DFT results

formula	system	functional	remark	vacuum level shift relative to the unmodified surface, referenced to the electrostatic potential deep in the slab [eV]
originally adsorbate-free (111) facet of bixbyite In2O3 after an uptake of 10.1 HCl per nm²	1.78 nm² surface cell	RPBE//r²SCAN+rVV10	a rebuilt layer, which a real surface needn't reach	2.09